Calculated properties

Task: estimate the HSE06 result for KNO2(0 0 1) (P2_1/c, #14) (slab thickness = 13.4 Å).
Answer: average nearest-neighbor distance 1.623 Å, film thickness measured between the outermost atomic centers 12.00 Å and shortest interatomic contact 1.235 Å

Q: What does r2SCAN give for TaAu2Cu(1 1 0) (P4/mmm, #123) (slab thickness = 6.2 Å)?
A: The average nearest-neighbor distance is 2.686 Å, the film thickness measured between the outermost atomic centers is 4.191 Å and the shortest interatomic contact is 2.627 Å.

Q: What does PBEsol give for Fe2Ir(0 0 1) (Cmcm, #63) (slab thickness = 10.1 Å) (remark: not the ground state; doubtful)?
A: The average nearest-neighbor distance is 2.499 Å, the film thickness measured between the outermost atomic centers is 8.131 Å and the shortest interatomic contact is 2.491 Å.

Q: What does HSE06 give for the (010) surface of Pb4SnS3Se2 (Cm) (8.4 Å film)?
A: The average nearest-neighbor distance is 2.713 Å, the film thickness measured between the outermost atomic centers is 6.770 Å and the shortest interatomic contact is 2.587 Å.

Task: estimate the r2SCAN result for the (100) surface of Ti3CN2 (P4/nmm) (4.5 Å film).
Answer: average nearest-neighbor distance 2.067 Å, film thickness measured between the outermost atomic centers 3.118 Å and shortest interatomic contact 2.007 Å

Q: What does r2SCAN give for TiIrPdCu(1 1 0) (F-43m, #216) (slab thickness = 10.7 Å)?
A: The average nearest-neighbor distance is 2.561 Å, the film thickness measured between the outermost atomic centers is 8.863 Å and the shortest interatomic contact is 2.504 Å.

Task: estimate the r2SCAN result for the (100) surface of Cd6S5Te (C2) (6.3 Å film).
Answer: average nearest-neighbor distance 2.512 Å, film thickness measured between the outermost atomic centers 4.487 Å and shortest interatomic contact 2.466 Å

Task: estimate the r2SCAN result for V5Mo(1 0 0) (Cmmm, #65) (slab thickness = 4.2 Å).
Answer: average nearest-neighbor distance 2.422 Å, film thickness measured between the outermost atomic centers 2.017 Å and shortest interatomic contact 2.406 Å

Task: estimate the r2SCAN result for ZrNbW2N4(11-20) (P-6m2, #187) (slab thickness = 4.4 Å).
Answer: average nearest-neighbor distance 2.028 Å, film thickness measured between the outermost atomic centers 3.041 Å and shortest interatomic contact 1.990 Å

Task: estimate the r2SCAN+D3(BJ) result for a sheet of ZrSnSe4 (C2/m) (1 layer).
Answer: average nearest-neighbor distance 2.690 Å, thickness between the outermost atoms 3.161 Å, cell parameter a 3.793 Å and b lattice parameter 6.675 Å

Q: What does HSE06+D3 give for a sheet of Mg2SeI2 (P-3m1, #164) (1-layer slab)?
A: The average nearest-neighbor distance is 2.818 Å, the thickness between the outermost atoms is 6.500 Å and the cell parameter a is 4.005 Å.

Q: What does PBEsol give for TiMnRuSn(1 1 0) (F-43m, #216) (slab thickness = 4.3 Å) (remark: doubtful)?
A: The average nearest-neighbor distance is 2.488 Å, the film thickness measured between the outermost atomic centers is 2.994 Å and the shortest interatomic contact is 2.409 Å.

Task: estimate the r2SCAN result for Sc2Pd3Al(10-10) (P-3m1, #164) (slab thickness = 3.9 Å).
Answer: average nearest-neighbor distance 2.569 Å, film thickness measured between the outermost atomic centers 2.859 Å and shortest interatomic contact 2.485 Å

Task: estimate the r2SCAN result for Ag2Cu3Al2(0 0 1) (C2/m, #12) (slab thickness = 13.8 Å).
Answer: average nearest-neighbor distance 2.530 Å, film thickness measured between the outermost atomic centers 12.55 Å and shortest interatomic contact 2.441 Å

Task: estimate the HSE06 result for BaCu2Se2(11-20) (P-3m1, #164) (slab thickness = 6.3 Å).
Answer: average nearest-neighbor distance 2.582 Å, film thickness measured between the outermost atomic centers 4.625 Å and shortest interatomic contact 2.415 Å

Task: estimate the r2SCAN result for the (001) surface of ZrGa2Al3 (C2/c) (7.8 Å film).
Answer: average nearest-neighbor distance 2.652 Å, film thickness measured between the outermost atomic centers 6.446 Å and shortest interatomic contact 2.516 Å

Q: What does PBEsol give for MnFe2PdNi2(1 1 0) (P4mm, #99) (slab thickness = 7.4 Å)?
A: The average nearest-neighbor distance is 2.442 Å, the film thickness measured between the outermost atomic centers is 6.137 Å and the shortest interatomic contact is 2.356 Å.

Q: What does r2SCAN give for Ca4ZnAl(1 1 0) (P4/mmm, #123) (slab thickness = 13.0 Å)?
A: The average nearest-neighbor distance is 3.133 Å, the film thickness measured between the outermost atomic centers is 10.62 Å and the shortest interatomic contact is 3.035 Å.

Q: What does HSE06 give for InAl4N2P3(11-20) (R3m, #160) (slab thickness = 3.6 Å)?
A: The average nearest-neighbor distance is 2.026 Å, the film thickness measured between the outermost atomic centers is 2.794 Å and the shortest interatomic contact is 1.780 Å.

Q: What does r2SCAN give for the (001) surface of HfZrSn (P4/nmm) (7.9 Å film)?
A: The average nearest-neighbor distance is 2.932 Å, the film thickness measured between the outermost atomic centers is 4.741 Å and the shortest interatomic contact is 2.932 Å.

Task: estimate the rVV10 result for a sheet of SnB2O3F2 (P31m) (2 layers).
Answer: average nearest-neighbor distance 1.518 Å, thickness between the outermost atoms 8.474 Å and average interlayer distance d 5.334 Å

Task: estimate the r2SCAN result for InSn(1 1 0) (I4_1/amd, #141) (slab thickness = 8.6 Å).
Answer: average nearest-neighbor distance 3.152 Å, film thickness measured between the outermost atomic centers 6.769 Å and shortest interatomic contact 3.107 Å

Task: estimate the HSE06 result for Cu2InAlTe4(1 0 0) (I-42m, #121) (slab thickness = 6.1 Å).
Answer: average nearest-neighbor distance 2.594 Å, film thickness measured between the outermost atomic centers 5.787 Å and shortest interatomic contact 2.502 Å

Q: What does HSE06 give for the (010) surface of SrCa5S6 (C2/m) (6.0 Å film)?
A: The average nearest-neighbor distance is 2.819 Å, the film thickness measured between the outermost atomic centers is 4.119 Å and the shortest interatomic contact is 2.775 Å.